{"formula": "gas-phase reaction InF → In + F", "xc": "a collision-limit estimate on CCSD(T)//PBE0-D3(BJ)", "remark": "not checked against measurements; spin-orbit coupling is treated only roughly", "log10 of the upper limit to the high-pressure-limit rate constant (s⁻¹) at 200 °C": -42.0, "log10 of the upper limit to the high-pressure-limit rate constant (s⁻¹) at 300 °C": -32.0, "log10 of the upper limit to the high-pressure-limit rate constant (s⁻¹) at 400 °C": -25.0}
{"formula": "gas-phase reaction Rh(Me-amd)3 → Rh(Me-amd)2 + Me-amd", "case": "Me-amd: N,N'-dimethylacetamidinato", "xc": "a collision-limit estimate on ωB97M(2)//PBE0-D3(BJ)", "remark": "not checked against measurements", "log10 of the upper limit to the high-pressure-limit rate constant (s⁻¹) at 200 °C": -7.6, "log10 of the upper limit to the high-pressure-limit rate constant (s⁻¹) at 300 °C": -2.6, "log10 of the upper limit to the high-pressure-limit rate constant (s⁻¹) at 400 °C": 0.9}